Q: What does r2SCAN with HSE06's shift give for amorphous Ta57Al43 oxide (remark: a learned potential made the glass)?
A: The calculated Tauc gap is 4.97 eV and the refractive index at 633 nm is 1.913.